Calculated properties

1. Zr₂Co₂Au (Immm): vdW-DF-cx density of states within about 0.2 eV of the Fermi energy 0.888 states/eV per atom, spin polarization around the Fermi energy -4.79 %, largest atomic spin magnetic moment 0.272 μ_B
2. Ta₂W₃C₂N₃ (Amm2), -4.5% biaxial strain in the (010) plane, other dimensions held: optB88-vdW density of states within about 0.2 eV of the Fermi energy 0.181 states/eV per atom
3. MnNi2Al5 (I4/mmm): SOGGA density of states within about 0.2 eV of the Fermi energy 0.334 states/eV per atom, spin polarization around the Fermi energy -7.00 %, largest atomic spin magnetic moment 2.361 μ_B, magnetocrystalline anisotropy energy (positive for an easy axis) 0.004 meV/atom, magnetocrystalline anisotropy constant K (K > 0 for an easy axis) 0.048 MJ/m³, local orbital moment on the most magnetic species 0.013 μ_B
4. LaAg₂Pb₂ (I4/mmm): PBEsol density of states within about 0.2 eV of the Fermi energy 0.283 states/eV per atom
5. TiTa₂SiC₄ (R3m): MS-B86bl density of states within about 0.2 eV of the Fermi energy 0.216 states/eV per atom
6. TiPt₃Ag₂ (Cmmm): LDA density of states within about 0.2 eV of the Fermi energy 0.423 states/eV per atom
7. antimony(III) telluride (R3̄m), -1.5% biaxial strain in the (10-10) plane: r2SCAN+D3(BJ) density of states within about 0.2 eV of the Fermi energy 0.311 states/eV per atom, E_strained − E_unstrained 1.412 meV/atom, direction-averaged in-plane stress σ_ip (positive for tension) -0.494 GPa
8. BC2V6 (R-3), +0.5% biaxial strain in the (0001) plane: PBEsol density of states within about 0.2 eV of the Fermi energy 0.852 states/eV per atom, E_strained − E_unstrained 0.728 meV/atom, direction-averaged in-plane stress σ_ip (positive for tension) 2.483 GPa
9. ordered Hg₀.₅Mg₀.₅Se (Pmmn): rev-vdW-DF2 density of states within about 0.2 eV of the Fermi energy 0.230 states/eV per atom
10. TaCu₂ (Immm): r2SCAN density of states within about 0.2 eV of the Fermi energy 0.317 states/eV per atom, Fermi velocity averaged over the Fermi surface 5.395 10⁵ m/s
11. TiW₂Al₅ (P4/mmm): HSE12s density of states within about 0.2 eV of the Fermi energy 0.339 states/eV per atom
12. NiRhF₆ (P312): PBEsol density of states within about 0.2 eV of the Fermi energy 0.837 states/eV per atom, spin polarization around the Fermi energy -63.65 %, largest atomic spin magnetic moment 1.720 μ_B
13. Nb6GaGe (Pm-3): WC density of states within about 0.2 eV of the Fermi energy 1.418 states/eV per atom
14. InCu₂Sb (P4/mmm): rSCAN density of states within about 0.2 eV of the Fermi energy 0.428 states/eV per atom, Fermi velocity averaged over the Fermi surface 9.795 10⁵ m/s
15. Pd4Co5 (I4/mmm): SOGGA density of states within about 0.2 eV of the Fermi energy 0.929 states/eV per atom, spin polarization around the Fermi energy -69.90 %, largest atomic spin magnetic moment 1.849 μ_B
16. Ag₃In (I4/mmm), -1.6% uniaxial strain along [001]: MS2 density of states within about 0.2 eV of the Fermi energy 0.278 states/eV per atom, Fermi velocity averaged over the Fermi surface 13.34 10⁵ m/s
17. A15 Nb₃Pt (Pm3̄n), -3% biaxial strain in the (110) plane: r2SCAN density of states within about 0.2 eV of the Fermi energy 1.157 states/eV per atom, E_strained − E_unstrained 34.29 meV/atom, direction-averaged in-plane stress σ_ip (positive for tension) -11.17 GPa
18. Nb2C (P-3m1), +1% biaxial strain in the (11-20) plane: r2SCAN density of states within about 0.2 eV of the Fermi energy 0.322 states/eV per atom, Fermi velocity averaged over the Fermi surface 3.300 10⁵ m/s, E_strained − E_unstrained 4.113 meV/atom, direction-averaged in-plane stress σ_ip (positive for tension) 4.546 GPa
19. MgTiCdGa (Pmmm): rMS-RPBEl density of states within about 0.2 eV of the Fermi energy 0.488 states/eV per atom, Fermi velocity averaged over the Fermi surface 4.243 10⁵ m/s
20. IrPtAg₂Al₄ (P4mm), +1.5% uniaxial strain along [100]: r2SCAN density of states within about 0.2 eV of the Fermi energy 0.275 states/eV per atom, E_strained − E_unstrained 1.404 meV/atom, σ_uniaxial (tensile > 0) 1.780 GPa
21. Hf₃VN (Pm3̄m): r2SCAN+rVV10 density of states within about 0.2 eV of the Fermi energy 0.685 states/eV per atom
22. Fe₄IrAl₅ (P4/mmm), +1.6% biaxial strain in the (001) plane: MGGAC density of states within about 0.2 eV of the Fermi energy 0.666 states/eV per atom, spin polarization around the Fermi energy -57.62 %, largest atomic spin magnetic moment 2.302 μ_B
23. MoN (Pnma), -2.4% uniaxial strain along [001], other dimensions held: r2SCAN density of states within about 0.2 eV of the Fermi energy 0.367 states/eV per atom, E_strained − E_unstrained 10.20 meV/atom, σ_uniaxial (tensile > 0) -13.48 GPa
24. Ni₂PdCuIn₂ (P3m1): vdW-DF2 density of states within about 0.2 eV of the Fermi energy 0.499 states/eV per atom
25. Ta₂ZnC (R3̄m): rev-vdW-DF2 density of states within about 0.2 eV of the Fermi energy 0.312 states/eV per atom, Fermi velocity averaged over the Fermi surface 3.614 10⁵ m/s
26. Cd3GeO (Pm-3m), on the lattice of Ca3GeO: PBEsol density of states within about 0.2 eV of the Fermi energy 0.399 states/eV per atom
27. 6R-tantalum diselenide, at 1.5 GPa: optB88-vdW density of states within about 0.2 eV of the Fermi energy 0.607 states/eV per atom
28. PtO (F-43m): HSE06 density of states within about 0.2 eV of the Fermi energy 1.148 states/eV per atom
29. NbRuCo (P63/mmc): PBEsol density of states within about 0.2 eV of the Fermi energy 0.736 states/eV per atom, shear modulus (VRH average) 109.9 GPa, Young's modulus (Voigt–Reuss–Hill average) 290.3 GPa, elastic stiffness constant C11 460.5 GPa, elastic stiffness constant C12 193.9 GPa, elastic stiffness constant C13 163.9 GPa
30. CoCu3In4 (P4/mmm): N12 density of states within about 0.2 eV of the Fermi energy 0.365 states/eV per atom, spin polarization around the Fermi energy -27.48 %, largest atomic spin magnetic moment 0.761 μ_B
31. WV2C (Cmcm): MS-B86bl density of states within about 0.2 eV of the Fermi energy 0.454 states/eV per atom
32. copper indium diselenide (R3̄m): r2SCAN density of states within about 0.2 eV of the Fermi energy 0.450 states/eV per atom, Fermi velocity averaged over the Fermi surface 4.314 10⁵ m/s